DFT results

Hf2ZrS5Se in Cm / HSE06+D3(BJ) / volume: 21.7 Å³ per atom
ordered Si0.4375Ge0.5625 in P3m1, +2.4% axial strain along [0001] at fixed cross-section / PET-OMat-S (machine-learned potential) / energy relative to the unstrained cell: 6.134 meV/atom / uniaxial stress, positive in tension: 3.627 GPa